First-principles data

formula & symmetry & functional & remark & heat of formation [eV per atom] \\
\hline
BaAgF5 & P-1 & r2SCAN+D3(BJ)-ATM & doubtful: it includes the strain energy of another functional's geometry & -2.54 \\
PtAg & R-3m & r2SCAN & - & -0.03 \\
MgZr3 & Pmmn & LDA & - & 0.03 \\
Li4Ba4BiSb3 & I4mm & vdW-DF2 & doubtful: it includes the strain energy of another functional's geometry & -1.00 \\